Hf3Pd3Bi2Sb (P-6) by N12 (remark: doubtful: the cell and its end members may not have kept one structure) => energy of mixing from HfPdSb and HfPdBi in the P-62m structure -11.02 meV/atom